DFT (r2SCAN) predicts that an O vacancy near the interface of orthorhombic HfO2(100) on amorphous SiO2 (0.3 Å into the orthorhombic HfO2 from interface 2, at a site bonded to 2 Hf + 1 Si) (remark: one site in one model; the defect moves or rebonds away from this site; not converged with the cell's size; the same calculation in HSE06 missed its lab check) has a transition level above valence band of orthorhombic HfO2 (+2/0) of 3.00 eV.